Calculated properties

| Crystal | Space group | Method | Remark | E_form [eV per atom] | expt. |
|---|---|---|---|---|---|
| GaIn6Sb7 | R3m | PBEsol | - | -0.07 | - |
| Cd4TeS3 | P-43m | SCAN+rVV10 | - | -0.67 | - |
| BiCa2SbO6 | R-3 | RPA@r2SCAN | - | -2.23 | - |
| VSnGe2 | Pmc21 | PBEsol | - | 0.23 | - |
| ZnCd2MgSe4 | Cm | PBEsol | - | -0.74 | - |
| Sn2PbBeTe4 | P2/m | HSE06 | - | -0.13 | - |
| strontium thioaluminate | I422 | PBEsol | - | -1.47 | - |
| GaIn3AsPSb2 | Cm | SG4 | - | -0.08 | - |
| lithium aluminum selenide | R-3m | SCAN | - | -1.16 | - |
| TlK2RbBr4 | P2/m | rSCAN | doubtful: it includes the strain energy of another functional's geometry | -1.80 | - |
| TaNbC2 | R3m | BEEF-vdW | doubtful: it includes the strain energy of another functional's geometry | -0.56 | - |
| PdCuGa2 | Fm-3m | PBEsol | - | -0.31 | - |
| Sn2TiTe6 | P-31m | rVV10 | doubtful: it relaxed to a cell whose proportions differ from the given one's by over 8% | -0.25 | - |
| dinickel silicide | P-62m | r2SCAN+rVV10 | - | -0.54 | Ni2Si (Pnma): formation enthalpy -140.7 kJ/mol, or -0.4861 eV/atom (298 K) |
| ZnRbI3 | Cmc21 | PBEsol | - | -1.13 | - |
| Ti4GaO2S | P-6m2 | MACE-MPA-0 (machine-learned potential) | doubtful: it relaxed to a cell whose proportions differ from the given one's by over 8% | -1.70 | - |
| ZnTiHf | P4/nmm | HSE06 | doubtful: it relaxed to a cell whose proportions differ from the given one's by over 8% | 0.02 | - |
| Y2InSc3N6 | Pmmm | N12 | - | -1.25 | - |
| Zn6ZrY | P-6m2 | PBEsol | - | -0.30 | - |
| Ti5Ge | Cmmm | PET-OMat-S (machine-learned potential) | - | -0.26 | - |
| MoTi3C2N2 | P4mm | r²SCAN | - | -1.24 | - |
| InHf4PC2 | P-6m2 | TM | - | -1.01 | - |
| Sn2V2ZrHf | Cmcm | HSE06 | - | -0.33 | - |
| ReSSe | C2/m | optPBE-vdW | - | -0.16 | - |
| Cd2Hg2Ba3As4 | P-3m1 | r²SCAN | - | -0.79 | - |
| HfCu2As2 | P-3m1 | SG4 | - | -0.43 | - |
| Mo3SSe5 | P3m1 | rev-vdW-DF2 | doubtful: it includes the strain energy of another functional's geometry | -0.49 | - |
| Sc2AlN3 | P-3m1 | RPA@r2SCAN | - | -1.81 | - |
| Hg2SSe | I-42d | r2SCAN+D4 | - | -0.25 | - |
| PtSSe | P-3m1 | optB88-vdW | doubtful: it includes the strain energy of another functional's geometry | -0.41 | - |
| Nb2MoRu | Fm-3m | rSCAN | - | -0.29 | - |
| Sr2ZrMnO6 | Fm-3m | vdW-DF | not the ground state; doubtful: it includes the strain energy of another functional's geometry | -3.04 | - |